| crystal | case | functional | remark | VBM depth below vacuum [eV] |
|---|---|---|---|---|
| Hf2ZrS2Se4 | two-dimensional crystal, +2.25% in-plane uniaxial strain perpendicular to the shortest lattice vector | LDA | doubtful | 5.94 |
| BN | two-dimensional crystal | HSEsol | - | 6.69 |
| InBCO | two-dimensional crystal | HSE03 | doubtful | 8.14 |
| CdSiCl6 | two-dimensional crystal | PBE | - | 7.60 |
| ordered Mo0.25W0.75Te2 | two-dimensional crystal | LDA+SOC | - | 4.79 |
| BiAsSe2Te | two-dimensional crystal, biaxially strained in plane by +2% | PBE | doubtful | 5.96 |
| ordered W0.5Mo0.5VO5 | two-dimensional crystal | HSEsol | - | 7.67 |
| BiSbSeTe2 | two-dimensional crystal, biaxially strained in plane by +0.5% | HSE06@PBE | doubtful | 5.19 |
| HfSn2SSe5 | two-dimensional crystal, uniaxially strained by +1% along a shortest lattice vector | HSE06@PBE | doubtful | 6.52 |
| MnTiCl6 | two-dimensional crystal, biaxially strained in plane by -2.4% | PBEsol | - | 6.08 |
| WSTe | sheet, +0.5% biaxial strain in its plane | PBEsol | doubtful | 4.31 |
| InSb3Se3Te3 | two-dimensional crystal, in the BiSb3Se3Te3 lattice | r2SCAN | doubtful | 5.48 |
| GaSe | sheet | LDA | - | 6.04 |
| Sb2Se3 | two-dimensional crystal | PBE | - | 5.22 |
| VTe2 | two-dimensional crystal, in the MoTe2 lattice | PBE | - | 4.83 |
| Zr2SnPtS8 | two-dimensional crystal, in the Zr2SnPtSe8 lattice | HSE06 | - | 7.13 |
| Mo3WS8 | sheet | PBE | - | 5.87 |
| InSe | two-dimensional crystal | PBEsol | - | 6.02 |
| HfS2 | two-dimensional crystal | HSE06 | - | 7.01 |
| As2S3 | sheet | HSE06@PBE | - | 6.21 |
| ordered InTe0.25Se0.625S0.125 | two-dimensional crystal | PBE+D3(BJ) | - | 5.78 |
| InS | two-dimensional crystal, εyy = +1.5%, other strain components zero, y in-plane and ⊥ shortest lattice vector | LDA | - | 6.55 |
| TiSeTe | sheet | PBE | - | 5.31 |
| Bi | sheet | PBEsol | - | 4.15 |
| InSbSTe2 | two-dimensional crystal | PBE | doubtful | 5.85 |
| ZrSSe | two-dimensional crystal | vdW-DF-C09 | doubtful | 5.73 |
| GeS | sheet | optB88-vdW | doubtful: it relaxed to a cell whose proportions differ from the given one's by over 8% | 5.25 |
| CuTe2Cl | two-dimensional crystal | HSE06+D3(BJ) | - | 5.85 |
| Sb2STe2 | two-dimensional crystal | PBE+D3 | doubtful | 5.83 |
| Hf3SSe3Te2 | two-dimensional crystal | HSE06 | doubtful: this k-mesh is coarse for a metal | 5.27 |
| PbI2 | two-dimensional crystal | r2SCAN+rVV10 | - | 6.70 |
| GaS | sheet | PBE0@PBE | - | 7.14 |